Au3 Rh3 Sc2 in P4mm | r2SCAN | net moment: 0.00 μB per atom
Ho3 Sr2 Te6 in C2/m | r2SCAN (remark: 4f moments left out) | net moment: 0.00 μB per atom
NaAg8Al4 in I4/mmm | r2SCAN+rVV10 | net moment: 0.00 μB per atom
Sc1 Se3 in Cmcm | optB86b-vdW | net moment: 0.00 μB per atom
Bi2 O12 S3 in C2/c | r2SCAN+rVV10 | net moment: 0.00 μB per atom
Zr6ON5 in C2/m | r2SCANh | net moment: 0.00 μB per atom
Pb16PdTi15O48 in I4mm | r2SCAN | net moment: 0.00 μB per atom
Na6 O9 S2 in Fm-3m | r2SCAN+rVV10 | net moment: 0.00 μB per atom
Ag1 Mg2 Zr2 in I4/mmm | r2SCAN | net moment: 0.00 μB per atom
Ga4 O9 V2 in C2/m | HSE06 | net moment: 0.00 μB per atom
C2ONSF in Pca21 | r2SCAN+rVV10 | net moment: 0.00 μB per atom
Mg4NiPb in P4/nbm | r2SCAN | net moment: 0.00 μB per atom
Ca1 Ga1 Ge1 H1 in P3m1 | r2SCAN | net moment: 0.00 μB per atom
Ba1 Cu2 S4 Sn1 in P3_121 | r2SCAN | net moment: 0.00 μB per atom
Cu5 Pd4 in I4/mmm | r2SCAN | net moment: 0.00 μB per atom
O6 Sc3 Ta1 in Ia-3 | r2SCAN | net moment: 0.00 μB per atom
Ga2SnBr6 in R3 | r2SCAN+rVV10 | net moment: 0.00 μB per atom
As2 Mg1 in I4_122 | r2SCAN | net moment: 0.00 μB per atom
CdSiP2 in I-42d | r2SCAN | net moment: 0.00 μB per atom
Bi1 Ga15 Se32 Te8 in I-4 | HSEsol | net moment: 0.00 μB per atom
In3 Zr2 in P4/m | r2SCAN | net moment: 0.00 μB per atom
Rh2 Sc5 in C2/c | r2SCAN | net moment: 0.00 μB per atom
Au1 N1 Ti3 in Pm-3m | r2SCAN | net moment: 0.23 μB per atom
Co1 Ir2 in Immm | r2SCAN (remark: the magnetic order is undecided) | net moment: 0.54 μB per atom
Ca8 Mn8 O32 Si7 Zr1 in Cm | HSE06 | net moment: 0.00 μB per atom
Ag1 O8 Ta3 in Ibam | r2SCAN | net moment: 0.00 μB per atom
Al4 Ba1 Rh1 in Pmma | r2SCAN | net moment: 0.00 μB per atom
Ta5GeB2 in I4/mcm | r2SCAN | net moment: 0.00 μB per atom
Al1 Nb1 Pd6 in P4/mmm | r2SCAN | net moment: 0.00 μB per atom
Li2GaBO4 in I-4 | r2SCAN | net moment: 0.00 μB per atom
monoclinic ZrO2 | r2SCAN | net moment: 0.00 μB per atom
Co1 Si1 W1 in Pnma | r2SCAN (remark: the magnetic order is undecided) | net moment: 0.00 μB per atom